Boltzmann equation in r2SCAN+rVV10 run on K2CdSiSe4 (Pca21), temperature: 300 finished: mean fractional phonon linewidth ⟨Γ/ω⟩ at T = 300 K from vdW-corrected r²SCAN = 13.0 %
Boltzmann equation in r2SCAN+rVV10 run on InC3Te (R-3m), temperature: 300 finished: mean fractional phonon linewidth ⟨Γ/ω⟩ at T = 300 K from vdW-corrected r²SCAN = 1.0 %, coherence fraction κC/(κP + κC) at 300 K from r2SCAN BTE calculations = 2.00 %
Boltzmann equation in r2SCAN+rVV10 run on CrVO2(OH)2 (C2/m), temperature: 300 finished: mean fractional phonon linewidth ⟨Γ/ω⟩ at T = 300 K from vdW-corrected r²SCAN = 0.5 %, coherence fraction κC/(κP + κC) at 300 K from r2SCAN BTE calculations = 0.25 %
Boltzmann equation in r2SCAN+rVV10 run on Ag3Sn2Si3P6 (I-43m), temperature: 300 finished: mean fractional phonon linewidth ⟨Γ/ω⟩ at T = 300 K from vdW-corrected r²SCAN = 1.9 %
Boltzmann equation in r2SCAN+rVV10 run on ordered Cd0.375Zn0.625Br2 (P2/m) finished: mean fractional phonon linewidth ⟨Γ/ω⟩ at T = 300 K from vdW-corrected r²SCAN = 10.4 %
Boltzmann equation in r2SCAN+rVV10 run on thallium strontium silver telluride (TlSr6Ag3Te14) (P63/mcm), temperature: 300 finished: mean fractional phonon linewidth ⟨Γ/ω⟩ at T = 300 K from vdW-corrected r²SCAN = 4.4 %, relative coherence contribution to the lattice thermal conductivity at 300 K (dispersion-corrected r2SCAN) = 40 %
Boltzmann equation in r2SCAN+rVV10 run on Tl2Zn3Te4 (Ibam), temperature: 300 finished: mean fractional phonon linewidth ⟨Γ/ω⟩ at T = 300 K from vdW-corrected r²SCAN = 15.7 %
Boltzmann equation in r2SCAN+rVV10 run on AlVO2(OH)2 (C2/m), temperature: 300 finished: mean fractional phonon linewidth ⟨Γ/ω⟩ at T = 300 K from vdW-corrected r²SCAN = 0.7 %, coherence fraction κC/(κP + κC) at 300 K from r2SCAN BTE calculations = 0.40 %
Boltzmann equation in r2SCAN+rVV10 run on Cd4SiAs4 (P21), temperature: 300 finished: mean fractional phonon linewidth ⟨Γ/ω⟩ at T = 300 K from vdW-corrected r²SCAN = 11.5 %
Boltzmann equation in r2SCAN+rVV10 run on MnHfSi2Se6 (R3), temperature: 300 finished: mean fractional phonon linewidth ⟨Γ/ω⟩ at T = 300 K from vdW-corrected r²SCAN = 1.6 %, coherence fraction κC/(κP + κC) at 300 K from r2SCAN BTE calculations = 3.00 %
Boltzmann equation in r2SCAN+rVV10 run on ordered Mg0.5Cd0.5S (P3m1), temperature: 300 finished: mean fractional phonon linewidth ⟨Γ/ω⟩ at T = 300 K from vdW-corrected r²SCAN = 1.0 %, coherence fraction κC/(κP + κC) at 300 K from r2SCAN BTE calculations = 2.24 %
Boltzmann equation in r2SCAN+rVV10 run on Zn2NI (Pbca), temperature: 300 finished: mean fractional phonon linewidth ⟨Γ/ω⟩ at T = 300 K from vdW-corrected r²SCAN = 7.0 %, relative coherence contribution to the lattice thermal conductivity at 300 K (dispersion-corrected r2SCAN) = 35 %